formula  space group  case  functional  result
Lu2CCl2  P-3m1  on the lattice of Sc2CCl2  r²SCAN+D3(BJ)  elastic constant C13 35.38 GPa; elastic constant C33 101.9 GPa; elastic constant C44 23.47 GPa; Poisson's ratio (Hill average) 0.273
Ga2AgTa  P4/mmm  same cell size and shape as TaCuGa2  r2SCAN meta-GGA  elastic constant C13 163.1 GPa; elastic constant C33 316.1 GPa; elastic constant C44 87.82 GPa; Poisson's ratio (Hill average) 0.326; longitudinal speed of sound in a polycrystal 5.343 km/s; transverse speed of sound in a polycrystal 2.714 km/s
Nb2GaC  R-3m  -  DFT (PBEsol)  elastic constant C13 124.9 GPa; elastic constant C33 274.2 GPa; elastic constant C44 64.92 GPa; Poisson's ratio (Hill average) 0.299; longitudinal speed of sound in a polycrystal 6.138 km/s; transverse speed of sound in a polycrystal 3.286 km/s
Rb2HCl  P4/mmm  -  DFT (PBEsol)  elastic constant C13 5.03 GPa; elastic constant C33 35.42 GPa; elastic constant C44 5.69 GPa; Poisson's ratio (Hill average) 0.262; longitudinal speed of sound in a polycrystal 3.146 km/s; transverse speed of sound in a polycrystal 1.786 km/s
Cd4ZnS5  I-4m2  -  DFT (PBEsol)  elastic constant C13 57.60 GPa; elastic constant C33 82.05 GPa; elastic constant C44 28.53 GPa; Poisson's ratio (Hill average) 0.362; longitudinal speed of sound in a polycrystal 4.380 km/s; transverse speed of sound in a polycrystal 2.039 km/s
HfZn2SiO6  R3  -  r2SCAN meta-GGA  elastic constant C13 147.0 GPa; elastic constant C44 113.3 GPa; transverse speed of sound in a polycrystal 3.942 km/s; elastic Debye temperature 608.7 K
Pt4ScEu3  P4/mmm  -  r2SCAN meta-GGA  elastic constant C13 67.29 GPa; elastic constant C33 144.5 GPa; elastic constant C44 30.02 GPa; largest spin moment on one atom 6.803 μB; Poisson's ratio (Hill average) 0.342; longitudinal speed of sound in a polycrystal 3.273 km/s
CrNiSb2  P6_3/mmc  same cell size and shape as NiWSb2  DFT (PBEsol)  elastic constant C13 55.87 GPa; elastic constant C33 110.6 GPa; elastic constant C44 71.00 GPa; largest spin moment on one atom 2.495 μB; Poisson's ratio (Hill average) 0.258; longitudinal speed of sound in a polycrystal 3.907 km/s
GaFe2La  P6_3/mmc  same cell size and shape as LaFe2Si  r2SCAN meta-GGA  elastic constant C13 51.00 GPa; elastic constant C33 130.0 GPa; elastic constant C44 19.59 GPa; largest spin moment on one atom 2.388 μB; Poisson's ratio (Hill average) 0.333; longitudinal speed of sound in a polycrystal 4.581 km/s
ordered Cd0.5Hg0.5Se  P4/mmm  same cell size and shape as CdHgS2  r2SCAN meta-GGA  elastic constant C13 78.61 GPa; elastic constant C33 198.3 GPa; elastic constant C44 24.98 GPa; Poisson's ratio (Hill average) 0.362; longitudinal speed of sound in a polycrystal 4.218 km/s; transverse speed of sound in a polycrystal 1.960 km/s
ZnLaSi  P-6m2  -  DFT-LDA  elastic constant C13 47.37 GPa; elastic constant C33 128.8 GPa; elastic constant C44 67.87 GPa; Poisson's ratio (Hill average) 0.201; longitudinal speed of sound in a polycrystal 5.329 km/s; transverse speed of sound in a polycrystal 3.260 km/s
Cs2MgGeS4  I-42m  -  BLYP+D3  elastic constant C13 4.14 GPa; elastic constant C33 86.48 GPa; elastic constant C44 2.75 GPa; Poisson's ratio (Hill average) 0.330; longitudinal speed of sound in a polycrystal 3.126 km/s; transverse speed of sound in a polycrystal 1.575 km/s
BeMg5SSe5  R3  -  DFT (PBEsol)  elastic constant C13 37.65 GPa; elastic constant C33 74.72 GPa; elastic constant C44 16.91 GPa; Poisson's ratio (Hill average) 0.346; longitudinal speed of sound in a polycrystal 4.856 km/s; transverse speed of sound in a polycrystal 2.355 km/s
AuPd2Nb  R-3m  same cell size and shape as VPd2Au  r2SCAN meta-GGA  elastic constant C13 171.6 GPa; elastic constant C33 415.9 GPa; elastic constant C44 65.28 GPa; Poisson's ratio (Hill average) 0.386; longitudinal speed of sound in a polycrystal 4.891 km/s; transverse speed of sound in a polycrystal 2.108 km/s
ordered FeIr2Ga0.5Al0.5  P4/mmm  -  r²SCAN+rVV10  elastic constant C13 223.7 GPa; elastic constant C33 314.6 GPa; elastic constant C44 145.3 GPa; largest spin moment on one atom 3.419 μB; orbital moment of the most magnetic element 0.063 μB; Poisson's ratio (Hill average) 0.338
Co3FeSc2  R-3m  -  r2SCAN meta-GGA  elastic constant C13 90.99 GPa; elastic constant C33 234.9 GPa; elastic constant C44 40.31 GPa; largest spin moment on one atom 2.619 μB; Poisson's ratio (Hill average) 0.362; longitudinal speed of sound in a polycrystal 5.501 km/s